Simulation summary

Cu-decorated coherent Rh(111)/Ru(0001) interface, area per solute 0.75 nm², surface cell ratio 1:1, relative rotation 0°, residual Ru strain -0.6% / -0.6% by RPBE (remark: the same calculation in r2SCAN missed its lab check; an idealized interface, with no sites tried inside the Ru; the conductor would break within itself first) => free-surface minus interface segregation energy per solute atom (Rice-Wang, negative = embrittling), with the solute on the Ru fracture surface 0.03 eV
substitutional As on Si sites at the MoSi<sub>2</sub>(110)/TiN(111) interface (tetragonal MoSi<sub>2</sub>, N-terminated TiN), 1 solute per 0.71 nm², 4:9 surface unit cell match, twist angle 0.1°, TiN strain 0.9% and 0.6% by r2SCAN (remark: this method missed its lab check; an idealized interface, with no sites tried inside the TiN; the fracture surfaces are metastable) => Δ(2γ_int) per solute atom in the Rice-Wang model, solute on the MoSi<sub>2</sub> fracture surface (negative = embrittling) -1.15 eV, ΔW<sub>sep</sub> (solute on the MoSi<sub>2</sub> fracture surface) -0.26 J/m2
Ag impurity at the hcp-Ru Σ13(31-40)[0001] STGB, 1 solute atom per 0.83 nm² by RPBE (remark: only its sign in r2SCAN was checked against measurements; the host has moments that may be an artifact) => effect of solute on work of separation, per solute atom, Rice-Wang (positive = cohesion-enhancing, negative = embrittling), without solute rearrangement to other surface sites -0.89 eV
Ru on the Si site at the coincidence interface between tetragonal MoSi<sub>2</sub>(110) and Ta-terminated TaN(0001) in the WC structure, 1 solute per 0.71 nm², 4:9 surface unit cell match, twist angle 0.1°, TaN strain 2.8% and 2.5% by PBEsol (remark: the same calculation in r2SCAN missed its lab check; an idealized interface, with no sites tried inside the TaN; the conductor would break within itself first) => Δ(2γ_int) per solute atom in the Rice-Wang model, solute on the MoSi<sub>2</sub> fracture surface (negative = embrittling) -0.03 eV
Ru substituting for Si at the Σ9 (221)[1-10] symmetric tilt grain boundary in fluorite CoSi<sub>2</sub>, 1 solute atom per 1.27 nm² by PBEsol (remark: not checked against measurements) => Rice-Wang change in cleavage work per impurity atom (negative when embrittling), impurity at its minimum-energy site on either cleaved surface 0.53 eV
S at the Ru(0001)/O-terminated α-quartz SiO<sub>2</sub>(0001) coincidence interface, 1 solute per 0.82 nm², 13:4 surface unit cell match, twist angle 13.9°, SiO<sub>2</sub> strain -0.9% and -0.9% by RPBE (remark: the same calculation in r2SCAN missed its lab check; an idealized interface, with no sites tried inside the SiO2; the fracture surfaces are metastable; the bare oxygen-rich face may have a lower form) => free-surface minus interface segregation energy per solute atom (Rice-Wang, negative = embrittling), with the solute on the Ru fracture surface -2.11 eV
W at the Σ11 (332)[1-10] symmetric tilt grain boundary in fcc Cu, one solute atom per 1.20 nm² by RPBE (remark: only its sign in r2SCAN was checked against measurements) => Rice-Wang change in cleavage work per impurity atom (negative when embrittling), impurity at its minimum-energy site on either cleaved surface 0.06 eV
Nb substituting for Rh at the Σ5 (310)[001] symmetric tilt grain boundary in RhAl with the CsCl structure, 1 solute atom per 0.84 nm² by PBEsol (remark: not checked against measurements) => Rice-Wang change in cleavage work per impurity atom (negative when embrittling), impurity at its minimum-energy site on either cleaved surface 0.53 eV
interfacial Sc in the Cu(111)/bcc-Ta(110) coincidence-lattice supercell, area per solute 0.78 nm², surface cell ratio 14:10, relative rotation 10.2°, residual Ta strain 3.1% / -2.7% by PBEsol (remark: the same calculation in r2SCAN missed its lab check; an idealized interface, with no sites tried inside the Ta; the conductor would break within itself first) => free-surface minus interface segregation energy per solute atom (Rice-Wang, negative = embrittling), with the solute on the Ta fracture surface 0.41 eV
interstitial B at the tetragonal WSi<sub>2</sub>(110)/N-terminated TiN(111) interface, 1 solute per 0.71 nm², 4:9 surface unit cell match, twist angle 0.2°, TiN strain 1.2% and 0.4% by PBEsol (remark: the same calculation in r2SCAN missed its lab check; an idealized interface, with no sites tried inside the TiN; the fracture surfaces are metastable) => Δ(2γ_int) per solute atom in the Rice-Wang model, solute on the WSi<sub>2</sub> fracture surface (negative = embrittling) 0.06 eV
S-segregated Ru(0001)/TaN(0001) coincidence interface, with TaN in the WC prototype and N-terminated, 1 solute per 1.01 nm², 16:13 surface unit cell match, twist angle 13.9°, TaN strain 2.2% and 2.2% by r2SCAN (remark: this method missed its lab check; an idealized interface, with no sites tried inside the TaN; the fracture surfaces are metastable) => free-surface minus interface segregation energy per solute atom (Rice-Wang, negative = embrittling), with the solute on the Ru fracture surface -2.78 eV, work of separation with solute minus that without, per area (solute on the Ru side of the fracture) -0.44 J/m2
interfacial Mo in the Ir(111)/bcc-Ta(110) coincidence-lattice supercell, area per solute 0.77 nm², surface cell ratio 6:5, relative rotation 19.5°, residual Ta strain 0.8% / -1.3% by r2SCAN (remark: this method missed its lab check; an idealized interface, with no sites tried inside the Ta; the conductor would break within itself first) => free-surface minus interface segregation energy per solute atom (Rice-Wang, negative = embrittling), with the solute on the Ta fracture surface 2.29 eV, work of separation with solute minus that without, per area (solute on the Ta side of the fracture) 0.48 J/m2
S at the coincidence interface of Mo(110) with two sheets of graphene, solute coverage of one atom per 1.12 nm², surface unit cells matched 16:22, relative rotation 6.2°, -0.1% and -2.6% strain on graphene by r2SCAN+rVV10 (remark: the same calculation in r2SCAN missed its lab check; an idealized interface, with no sites tried inside the graphene) => free-surface minus interface segregation energy per solute atom (Rice-Wang, negative = embrittling), with the solute on the Mo fracture surface -1.91 eV, work of separation with solute minus that without, per area (solute on the Mo side of the fracture) -0.27 J/m2
Ti→W substitution at the coincident-site-lattice interface of C54 TiSi<sub>2</sub>(001) and TaN(0001) (WC type, Ta-terminated), 1 solute per 1.38 nm², 7:19 surface-cell coincidence, twist 4.2°, TaN strain -1.2% and -1.8%, axes set so that a < b < c by RPBE (remark: the same calculation in r2SCAN missed its lab check; an idealized interface, with no sites tried inside the TaN; the conductor would break within itself first) => Δ(2γ_int) per solute atom in the Rice-Wang model, solute on the TiSi<sub>2</sub> fracture surface (negative = embrittling) 0.22 eV
phosphorus at the coincidence-lattice interface between the (111) face of Ir and the (001) face of TiN, 1 solute per 1.02 nm², 16:11 surface unit cell match, twist angle 4.3°, TiN strain 3.6% and 0.3% by PBEsol (remark: the same calculation in r2SCAN missed its lab check; an idealized interface, with no sites tried inside the TiN) => Δ(2γ_int) per solute atom in the Rice-Wang model, solute on the TiN fracture surface (negative = embrittling) 0.30 eV
Fe at the Mo(110)/β-Si<sub>3</sub>N<sub>4</sub>(0001) coincidence interface, 1 solute per 1.05 nm², 15:2 surface unit cell match, twist angle 19.5°, Si<sub>3</sub>N<sub>4</sub> strain 3.6% and 1.5% by r2SCAN (remark: this method missed its lab check; an idealized interface, with no sites tried inside the Si3N4; the fracture surfaces are metastable; the parted face has a broken bond, near which the guest sits; includes a transfer of charge that parted faces wouldn't have) => Δ(2γ_int) per solute atom in the Rice-Wang model, solute on the Si<sub>3</sub>N<sub>4</sub> fracture surface (negative = embrittling) -0.97 eV, ΔW<sub>sep</sub> (solute on the Si<sub>3</sub>N<sub>4</sub> fracture surface) -0.15 J/m2